Calculated properties

When two-step (AB) thermal ALD of Mo on single-crystal Mo(111), A = Mo(C$_6$H$_6$)$_2$, B = O$_2$ (doses: 10 Pa for 2 s then 100 Pa for 10 s, with 5 s purges) is calculated with a mean-field microkinetic model on r2SCAN+rVV10//rev-vdW-DF2 (worse than guessing on published processes) (remark: this model missed its lab check; the growth of metal is probably false, as such processes give oxides; the model has no sink for the precursor's carbon, so any that stays limits growth; saturation is unsure, as dense layers rebuild the surface; self-limited growth, with solid MoO2 favoured), the net Mo growth per cycle (300 °C) is 1.5 atoms/nm².
We ran a mean-field microkinetic model on r2SCAN+rVV10//rev-vdW-DF2 (worse than guessing on published processes) on thermal ALD of Mo5Si3 on Si-terminated Mo5Si3(110) from MoF5, then SiCl4, then H2 (doses: 10 Pa for 2 s then 100 Pa for 10 s then 100 Pa for 10 s, with 5 s purges) (remark: this model missed its lab check; growth from the precursor alone may be false; saturation is unsure, as dense layers rebuild the surface; no growth of Mo5Si3; that may be false, as this functional puts deposition too far uphill; the outcome rests on a by-product's vapour pressure, which is very unsure) and found that its net Mo growth per cycle (200 °C) is 0.13 atoms/nm² and its net Si growth per cycle (200 °C) is 0.00 atoms/nm².
When a thermal MoOCl$_4$–H$_2$–NH$_3$ ABC ALD cycle for Mo$_2$N on the Mo/N-terminated (001) face of β-Mo$_2$N (doses: 10 Pa for 2 s then 100 Pa for 10 s then 100 Pa for 10 s, with 5 s purges) is calculated with a mean-field microkinetic model on rev-vdW-DF2 (worse than guessing on published processes) (remark: this model missed its lab check; the model lacks some of a nitride's states, so a lack of growth may be false; saturation is unsure, as dense layers rebuild the surface; no growth of Mo2N; that may be false, as this functional puts deposition too far uphill), the net Mo growth per cycle (400 °C) is -0.035 atoms/nm² and the net N growth per cycle (400 °C) is -0.017 atoms/nm².
We ran a mean-field microkinetic model on r2SCAN+rVV10//rev-vdW-DF2 (worse than guessing on published processes) on thermal MoSi$_2$ ALD on the Si termination of hexagonal MoSi$_2$(10$\bar{1}$1) with MoI$_4$ in the first half-cycle and SiH$_2$I$_2$ in the second (doses: 10 Pa for 2 s then 100 Pa for 10 s, with 5 s purges) (remark: this model missed its lab check; growth from the precursor alone may be false; saturation is unsure, as dense layers rebuild the surface; no growth of MoSi2, with solid MoI2 favoured; that may be false, as this functional puts deposition too far uphill) and found that its net Mo growth per cycle (100 °C) is 0.00 atoms/nm² and its net Si growth per cycle (100 °C) is 0.00 atoms/nm².